Simulation summary

NaAlSn2F8 in P-1, triclinic was studied in r2SCAN shifted to the HSE06 gap, where its absorption threshold for vertical transitions at α = 1 μm⁻¹ equals 5.43 eV, its computed offset of the absorption onset above the band gap equals 0.06 eV, its absorption threshold for vertical transitions at α = 10 μm⁻¹ equals 5.52 eV, its direct optical absorption coefficient α at λ = 589 nm equals 0.00 per μm and its photovoltaic efficiency limit of a 0.5 μm film from direct optical transitions equals 0.0 %.

Within r2SCAN+U, La5Mo4O16 in P1, triclinic is found to have an electron effective mass in a direction tilted 16 degrees from the c axis of 8.3 m_0, an electron mass 22° off the [1−10] direction of 21 m_0 and an electron mass 16° off the [110] direction of 22 m_0.

Ti3IrC in Imma was studied in DFT-r2SCAN, where its density of states at the Fermi level with spin-orbit coupling equals 0.64 per eV per atom and its SOC-corrected cohesive energy equals 6.43 eV per atom.

Within DFT-r2SCAN, Mg4Ni3Pd in R-3m is found to have a Ni 3d electron count per atom (filled states) of 9.1, a centre of gravity of the occupied Ni 3d states with respect to the Fermi energy of -1.64 eV, a Pd 4d electron count per atom (filled states) of 9.6 and a centre of gravity of the occupied Pd 4d states with respect to the Fermi energy of -3.55 eV.

Within DFT-r2SCAN, Na3AlB4O9 in P21/m is found to have a zz component of the Al electric-field-gradient tensor in its principal axis system of -1.05 ×10²¹ V/m², an EFG asymmetry parameter η at the Al site of 0.61, a size of the Al NMR quadrupolar coupling C_Q of 3.71 MHz and a highest nuclear quadrupole resonance frequency of aluminum of 1.05 MHz.

Within r2SCAN+rVV10, La5Sb4Te in Immm, orthorhombic is found to have a bare plasma frequency ω_pl of 2.70 eV, a v_F,rms of 6.15 ×10⁵ m/s, a ρλ of 42.5 ×10⁻¹⁶ Ω m², a minimum plasma energy ħω_p of 2.52 eV, a highest plasma frequency ω_p in any direction of 2.88 eV and a best-axis ρλ of 37.4 ×10⁻¹⁶ Ω m².

Within r2SCAN+U, Mn2(SO3)(OH)2 in Pnma, orthorhombic is found to have a zz component of the Mn electric-field-gradient tensor in its principal axis system of -5.15 ×10²¹ V/m², an EFG asymmetry parameter η at the Mn site of 0.97, a size of the Mn NMR quadrupolar coupling C_Q of 41.1 MHz, a highest nuclear quadrupole resonance frequency of manganese of 10.9 MHz, a zz component of the H electric-field-gradient tensor in its principal axis system of 4.27 ×10²¹ V/m² and an EFG asymmetry parameter η at the H site of 0.02.

Hf2AlGe4 in P-4m2 was studied in DFT-r2SCAN, where its computed band gap E_g equals 0.00 eV.